Computed values

| crystal | space group | case | method | average nearest-neighbor distance [Å] | film thickness measured between the outermost atomic centers [Å] | shortest interatomic distance d_min [Å] |
|---|---|---|---|---|---|---|
| (110) Mo2Nb surface | I4/mmm | film thickness 9.0 Å | r²SCAN | 2.661 | 6.779 | 2.622 |